r2SCAN run on Zn2(PO4)(OH) in P-1 finished: magnetic moment per atom = 0.00 μB/atom